Simulation summary

low-density a-InGaZnO4 (ρ = 5.24 g/cm³), O atom (bonded to 1 In and 3 Zn; to 2 In and 1 Zn without the defect; 2.52 Å from the defect) at an O vacancy (charge +2; the missing O was bonded to 1 Ga and 2 Zn; nearest metals Zn at 2.1 Å, Zn at 3.1 Å, Zn at 3.3 Å, Zn at 3.4 Å and In at 3.4 Å) / HSE06 on r2SCAN geometries (remark: such values missed their lab check; a learned potential made the glass; includes a lasting rearrangement of the glass; the sign means little, as η is near 1) / quadrupole coupling C_Q of ¹⁷O 3.62 MHz